DFT results

- Ag$_3$RbSe$_2$ (C2/m): r2SCAN+rVV10 density 6.44 g/cm³, energy above competing phases -12 meV/atom, cohesive energy 3.13 eV/atom